HgCd2S3 (space group Imm2) by r²SCAN => heat of formation -0.61 eV/atom
Sr4HfTi3O12 (space group Cmmm), (010) surface plane by r2SCAN+rVV10 => surface formation energy 1.39 J/m^2
Ca3BN3 (space group P4/mmm) by r2SCAN+rVV10 => energy separation to the next conduction band at the CBM 0.90 eV, minimum splitting between the top two valence bands near the VBM 0.00 eV, effective hole mass mh* along the direction of smallest mass 0.54 m₀, magnitude of the exchange splitting of the valence band edge 0.00 eV, separation ΔE between the top valence band and the next lower band at the hole band edge 0.00 eV
Ga4Se3S (space group P21/m) by r2SCAN+rVV10 => volume per atom 23.9 Å^3/atom